At the SevenNet-0 (machine-learned potential) level, fluorite-type CoSi2 (Fm-3m) (-1% biaxial strain in the (001) plane) shows an energy difference ΔE with respect to the unstrained lattice of 0.174 meV atom⁻¹ and a ⟨σ∥⟩ (tension positive) of -0.255 GPa.

According to PBE, Be₂RbBO₃F₂ (#155) (on the lattice of KBe2BO3F2) has a mean distance to the closest neighbouring atom of 1.608 angstrom and a ⟨d⟩ from the Rb site to its 6 NNs of 2.818 angstrom.